Calculated properties

CuFe2ScZr2 (space group No. 107), +3.6% biaxial strain in the (110) plane by DFT-r2SCAN -> DOS near EF (about ±0.4 eV) 0.607 states/eV per atom, energy relative to the unstrained structure 31.70 meV atom⁻¹, half-trace of the in-plane stress tensor (compression negative) 8.567 GPa
C2H4Sb4 (space group No. 14), -2% biaxial strain in the (010) plane by optB88-vdW -> DOS near EF (about ±0.4 eV) 0.148 states/eV per atom
Cr5B3 (space group No. 140), +1.5% biaxial strain in the (001) plane, other dimensions held by DFT-HSE06 -> DOS near EF (about ±0.4 eV) 0.529 states/eV per atom, energy relative to the unstrained structure 9.475 meV atom⁻¹, half-trace of the in-plane stress tensor (compression negative) 11.02 GPa
CuAg3Br8 (space group No. 166), at 1 GPa by BLYP -> DOS near EF (about ±0.4 eV) 0.971 states/eV per atom
TiCo2CuAlGa (space group Pmm2), Pmm2 order with 0% unlike pairs by DFT-r2SCAN -> DOS near EF (about ±0.4 eV) 0.554 states/eV per atom, E − E(Pmm2 order, 50% unlike pairs) -2.863 meV atom⁻¹
G-phase Al12Mn, -0.75% biaxial strain in the (001) plane by rMS-RPBEl -> DOS near EF (about ±0.4 eV) 0.275 states/eV per atom, energy relative to the unstrained structure 1.332 meV atom⁻¹, half-trace of the in-plane stress tensor (compression negative) -1.683 GPa
ordered Mg0.5Cd0.5Te (space group No. 164) by r²SCAN+SOC -> DOS near EF (about ±0.4 eV) 0.115 states/eV per atom
AlAg3S4 (space group No. 42) by DFT-HSE06 -> DOS near EF (about ±0.4 eV) 0.516 states/eV per atom